First-principles data

With PBEsol, we obtain for half-Heusler HfCoBi [F-43m] a total (electronic + ionic) dielectric constant of 27.9.
With PBEsol, we obtain for Sr2AgAuO4 [C2/m] an electron band mass of 1.30 m0.